Calculated properties

Task: estimate the HSE06+D3(BJ)//r2SCAN+rVV10 result for a single Ir adatom on Si(110), with one H on each top Si atom (including any reaction with the surface) (remark: the same calculation in r2SCAN+rVV10 missed its lab check; it reacts with the surface, and a lower structure may well be missing).
Answer: binding energy against the free atom (positive if bound) 5.14 eV

Q: What does PBEsol give for an adsorbed W monomer on TiN(111) with a full NH overlayer that continues the N sublattice (no reaction with the surface) (remark: the same calculation in r2SCAN+rVV10 missed its lab check; rests on an intact structure that is metastable against reacting with the surface; an idealized termination)?
A: The binding energy against the free atom (positive if bound) is 5.48 eV.